Computed values

Compound  Space group  System  lab value  Method  Remark  Result
PbSb2O6-type CaSb2O6  P-31m  -  -  DFT (PBE)  -  directionally averaged hole effective mass (harmonic mean) 3.296 m₀
Pb2SnGeF8  P4mm  -  -  vdW-DF  -  directionally averaged hole effective mass (harmonic mean) 3.711 m₀
Si$_{2}$GeO$_{6}$  C2  -1% [010] uniaxial strain  -  optB88-vdW  doubtful  directionally averaged hole effective mass (harmonic mean) 3.594 m₀
SnGe$_{2}$O$_{6}$  C222  -  -  DFT (r2SCAN)  doubtful  directionally averaged hole effective mass (harmonic mean) 3.665 m₀
Pb$_{3}$GeO$_{5}$  I4/mcm  -  -  WC  doubtful  directionally averaged hole effective mass (harmonic mean) 0.752 m₀
SnSi$_{2}$O$_{6}$  C2  ε$_{biax}$ = -2.4% in the (001) plane, all other strains zero  -  DFT (PBEsol)  -  directionally averaged hole effective mass (harmonic mean) 3.063 m₀; strain energy E$_{s}$ 4.881 meV per atom; average of the two in-plane principal stresses (tension taken as positive) -1.715 GPa
Mg$_{4}$GeHfO$_{8}$  P3m1  -  -  DFT (PBEsol)  -  directionally averaged hole effective mass (harmonic mean) 3.073 m₀
ZrSn$_{2}$GeSi$_{2}$N$_{8}$  Pm  -1.5% [001] uniaxial strain  -  DFT (LDA)  doubtful  directionally averaged hole effective mass (harmonic mean) 2.074 m₀
PbGeP2  R3m  -  -  r2SCAN+rVV10  doubtful: the gap is so narrow that the bands may be inverted  directionally averaged hole effective mass (harmonic mean) 0.425 m₀
CsRbO  F$\bar{4}$3m  -1.5% (001) biaxial strain  -  DFT (PBEsol)  doubtful  directionally averaged hole effective mass (harmonic mean) 2.194 m₀
SiC  P$\bar{6}$m2  +2% strain along the [1$\bar{1}$00] axis, no transverse cell relaxation  unstrained SiC (phase not stated): hole mass = 1 m_e (mean value)  LAK  doubtful  directionally averaged hole effective mass (harmonic mean) 0.804 m₀
YIn$_{2}$AlO$_{6}$  R3  -  -  DFT (PBEsol)  -  directionally averaged hole effective mass (harmonic mean) 2.177 m₀
WMo3S6Se2  Cm  at 6 GPa  -  r2SCAN+D3(BJ)  -  directionally averaged hole effective mass (harmonic mean) 0.607 m₀
Zn$_{2}$SeTe  P3m1  -3.6% strain along the [0001] axis, no transverse cell relaxation  -  DFT (r2SCAN)  -  directionally averaged hole effective mass (harmonic mean) 0.322 m₀; strain energy E$_{s}$ 12.54 meV per atom; uniaxial stress (+ tensile, − compressive) -4.356 GPa
K2TaNbO6  R3m  at 6 GPa  -  DFT (PBE)  doubtful  directionally averaged hole effective mass (harmonic mean) 1.490 m₀
Sn$_{3}$SSe$_{5}$  R3  -  -  PBE+D3(BJ)  -  directionally averaged hole effective mass (harmonic mean) 0.600 m₀